Simulation summary

r2SCAN gives La3Cu2In3 (space group P-62m) a formation energy of -0.4 eV/atom.
r2SCAN gives Mg₃Mo (space group P-1, #2) a formation energy of 0.1 eV/atom.
r2SCAN gives the (110) surface of GeSiH2 (space group P213) a surface energy of 0.5 J/m2.
r²SCAN+rVV10 gives CsAuBr₃ (space group C2/m, #12) a formation energy of -1.0 eV/atom.
r2SCAN predicts that CaFe₁₅As₃₂ (space group C2/m, #12) has a density of 6.96 g/cm³, an energy above competing phases of 91 meV/atom, a cohesive energy of 3.51 eV/atom and a states at Fermi level of 0.23 per eV per atom.
r2SCAN gives CaAg₂WS₄ (space group P-1, #2) a formation energy of -1.0 eV/atom.
r²SCAN+rVV10 predicts that ordered CdTe₀.₂₅Se₀.₇₅ (space group R3m, #160) has a volume of 30 Å³/atom.
G₀W₀@HSE06 with spin-orbit coupling gives In₂Sb₂S (space group R-3m, #166) (start: HSE06) a margin of the class by G0W0 of 0.24 eV, an inversion energy by G0W0 (negative if inverted) of -0.76 eV and a lasting inversion energy by G0W0 of -0.24 eV.
r2SCAN predicts that MnCrTh₂S₆ (space group P2₁/c, #14) has a volume of 21 Å³/atom.
r²SCAN+U+rVV10 gives MoF₅ (space group C2/m, #12) a formation energy of -2.6 eV/atom. When MoF5 (monoclinic, C2/m) is measured, the formation enthalpy is -2.3966 eV/atom (298 K).
r²SCAN+rVV10 predicts that Bi₅Fe₃O₁₂ (space group P1, #1) has a volume of 15 Å³/atom.
r²SCAN+U predicts that monoclinic WO2 (space group P21/c) has a largest atomic moment of 0.64 μB, a magnetisation of 0.00 T and a lead of parallel spins over the best other order of -169 meV per magnetic atom.
r2SCAN predicts that Gd₃Ga₅O₁₂ (space group P-3m1, #164) has a largest atomic moment of 6.84 μB, a magnetisation of 0.00 T and a lead of parallel spins over the best other order of -6 meV per magnetic atom.
r²SCAN+rVV10 predicts that BiScSnO5 (space group Pna21) has a calculated band gap of 3.9 eV.
r²SCAN+U+rVV10 predicts that Cr₂VI₆ (space group Pnnm, #58) has a largest atomic moment of 3.76 μB, a magnetisation of 0.44 T and a lead of parallel spins over the best other order of 7.6 meV per magnetic atom.
r2SCAN predicts that YSc₂Ge (space group P2₁/c, #14) has a density of 4.41 g/cm³, an energy above competing phases of 38 meV/atom, a cohesive energy of 4.61 eV/atom and a states at Fermi level of 0.71 per eV per atom.